B3PN2 [Cmcm]
functional: PET-OMat-S (machine-learned potential)
remark: doubtful: it includes the strain energy of another functional's geometry
energy of mixing from BN and BP in the P63/mmc structure: 282.4 meV/atom